Calculations on IrNb5Ta6 (space group Immm) with DFT-r2SCAN yield a lightness (L*) of 80, an a* (CIELAB colour) of 0.00, a CIELAB b* of 3 and a C* value in CIELAB color space of 3.

With r²SCAN+U, we obtain for Cr2GeNiO6 (space group R3) a B_0 of 227 GPa.

With r²SCAN+U, we obtain for Ba4Fe3O12Y (space group P-1) a stiffness matrix element C44 of 43.2 GPa, a stiffness matrix element C55 of 5.2 GPa, a stiffness matrix element C66 of 58.6 GPa, a stiffness matrix element C14 of 14.3 GPa, a stiffness matrix element C15 of -2.1 GPa and a stiffness matrix element C16 of 0.3 GPa.

With DFT-r2SCAN, we obtain for CaSeO3 (calcium selenite) (space group P21/m) an electron effective mass of 2.00 m₀.